DFT (PBEsol) predicts that S replacing Al at the Σ5 (310) symmetric tilt boundary about [001] in the θ phase CuAl₂ (1 solute atom per 0.91 nm²) (remark: not checked against measurements) has a segregation energy at the most stable site, relative to a substitutional site in bulk CuAl₂ (negative = favorable segregation) of -1.05 eV.